Computed values

Calculations on the Y-Lu-Sc-Pd compound Y2LuSc3Pd6 [Immm] with optB88-vdW (remark: doubtful: it includes the strain energy of another functional's geometry) yield a mixing enthalpy with respect to Fm-3m YScPd2 and Fm-3m LuScPd2 of 0.331 meV atom⁻¹.